Calculated properties

Crystal	Space group	Case	Theory	Remark	Result
gas-phase reaction Cu(thd)2 + HF → CuF(thd) + Hthd	-	thd: 2,2,6,6-tetramethyl-3,5-heptanedionato	ωB97M-V	-	modulus of the imaginary harmonic frequency of the transition structure 85 cm^-1; r‡(F···H), breaking 1.053 angstrom; r‡(Cu···O), breaking 2.597 angstrom; forming O-H bond length in the transition state 1.311 angstrom; forming Cu-F bond length in the transition state 2.021 angstrom
low quartz (SiO2)	-	Fe at an interstitial site, most favourable atomic arrangement for each defect charge	DD-r2SCAN	the supercell may bias an open shell's anisotropy; not checked against measurements	linear strain dependence of the formation energy under in-plane biaxial tension on (001), defect charge +2, Fermi level pinned at the valence band edge -43 meV/%; strain derivative of the defect formation energy for uniaxial stress along [100] (tensile strain positive), charge state +2, EF at the VBM, minimum over defect orientations -37 meV/%; strain coefficient of the formation energy (tension positive) for uniaxial loading along [100] with free lateral relaxation, most positive over orientations, charge +2, Fermi level at EV 16 meV/%
isolated Fe⁰–Cu⁰ atom pair	-	lowest-lying state found, unrestricted orbitals	scalar-relativistic LDA	unlike r2SCAN's	net unpaired electron count at an internuclear distance of 0.4 Å 1; net unpaired electron count at an internuclear distance of 1.1 Å 1; net unpaired electron count at an internuclear distance of 1.2 Å 1; net unpaired electron count at an internuclear distance of 1.3 Å 3; net unpaired electron count at an internuclear distance of 1.4 Å 3; net unpaired electron count at an internuclear distance of 1.5 Å 3
C	Fd-3m, no. 227	substitutional I atom, q = +1, no scattering by free electrons or holes	HSE06 (partly with r2SCAN force constants) + T-matrix and Boltzmann transport	the same calculation in r2SCAN missed its lab check on dopants that give free carriers; from a small supercell, whose images affect the defect strongly; the force constants are rough	lattice contribution to the thermal conductivity at 300 K with 1 × 10¹⁷ defects per cm³ 2560 W/(m K); κph (T = 300 K, n_def = 1 × 10¹⁸ cm⁻³) 2270 W/(m K); κL at 300 K with 1 × 10¹⁹ defects/cm³ 1320 W/(m K); lattice thermal conductivity (LTC) with 1 × 10^20 defects/cm^3 at T = 300 K 374 W/(m K)
single Ru atom adsorbed on clean GaAs(110)	-	-	transition-state theory on PBEsol with r2SCAN+rVV10's prefactor	the same calculation in r2SCAN+rVV10 missed its lab check on barriers; it lies within the top layers, so is no ordinary adatom; functionals disagree on its spin	k_hop per path along the easiest direction (T = 25 °C) 4.4e-11 s⁻¹; k_hop per path along the easiest direction (T = 100 °C) 1.6e-06 s⁻¹; k_hop per path along the easiest direction (T = 250 °C) 0.26 s⁻¹; k_hop per path along the easiest direction (T = 400 °C) 200 s⁻¹
ScRh6P4	P-6, no. 174	r2SCAN-optimized geometry	DFT (PBEsol)	-	areal ballistic conductance for transport normal to the (0001) plane 0.357 ×10¹⁵ S/m²; areal ballistic conductance for transport normal to the (10-10) plane 0.150 ×10¹⁵ S/m²; areal ballistic conductance for transport normal to the (11-20) plane 0.155 ×10¹⁵ S/m²; areal ballistic conductance for transport normal to the (10-11) plane 0.312 ×10¹⁵ S/m²
otherwise H-terminated Si(001)-(2×1) with a top layer of Ge	-	reaction Cl* + H* → HCl(g) (recombinative desorption; both atoms leave one Ge atom) with both atoms from the first of two neighbouring top atoms that aren't dimerised (GeH-Cl and GeH-H), 2.36 nm² supercell	RPBE//r2SCAN+rVV10	r2SCAN+rVV10 missed its lab check on barriers	E_act 1.57 eV; backward barrier from the adsorbed products 0.82 eV
fifth transition state in the aqueous cleavage of the Si-N bond of SiF3-N(SiH3)2 (a cluster model of silicon nitride) by HF with acetic acid	-	3 further explicit waters, etchant at 1 mol/L, its parts already together, associative path; at this point: Si-N breaks	ωB97M-V/SMD//B3LYP-D4	-	Si-N Wiberg bond order (bond to the leaving group) 0.07; q_IAO(central Si) 2.03 e; IAO atomic charge on the departing N atom -1.15 e
H2 adsorbed on a freestanding MoS2 monolayer with one S vacancy per 16 top-layer S sites	-	coverage 0.72 per nm², reacted: split into 2 × H (on Mo), 1 H-H bond opened	ωB97M-V//r2SCAN+rVV10	not checked against measurements; other products may be lower	reactive adsorption energy E_ads vs. gas-phase adsorbate (more negative = stronger binding) -0.59 eV
a-InGaZnO4 at a low density of 5.53 g/cm³	-	In atom (neighbours O at 2.14, 2.19, 2.19, 2.23, 2.32 and 2.33 Å; nearest metal Zn at 3.04 Å; 4.88 Å from the defect) at an O vacancy (charge +1; the missing O was bonded to 3 In; nearest metals In at 1.9 Å, In at 2.0 Å, In at 2.6 Å, Ga at 2.9 Å and In at 3.1 Å)	r2SCAN meta-GGA	not checked against measurements; a learned potential made the glass; this method's Ga and In couplings were 30 to 70% too small in two measured radicals; the isotropic part lacks core polarization; this form is never the stable one in HSE06	a_iso(¹¹⁵In) 85.1 MHz; smallest-magnitude principal value of the ¹¹⁵In hyperfine tensor 83.5 MHz; ¹¹⁵In HFCC (intermediate-magnitude principal component) 83.7 MHz; largest-magnitude eigenvalue of the In-115 hyperfine matrix 88.1 MHz
S replacing Al at the Σ3 (112) symmetric tilt boundary about [1-10] in Cu3Au-type Al3Sc	-	1.64 nm² per solute atom	DFT (PBEsol)	not checked against measurements; the cut leaves faces that lie above the crystal's plain ones	free-surface minus interface segregation energy per solute atom (Rice-Wang, negative = embrittling), with the solute at its as-cleaved surface site -1.16 eV
outward hopping of atomic N at the Ru(0001) facet	-	N coverage 5.2 nm⁻² (3 per cell), least strongly bound atom, lowest-energy site at depth 2.15–4.3 Å → lowest-energy subsurface site at depth ≤ 2.15 Å, others stay on the surface	rev-vdW-DF2 + harmonic transition-state theory	not checked against measurements	log₁₀ k (T = 200 °C, k in s⁻¹) -1.8; log₁₀ k (T = 300 °C, k in s⁻¹) 0.8; log₁₀ k (T = 400 °C, k in s⁻¹) 2.6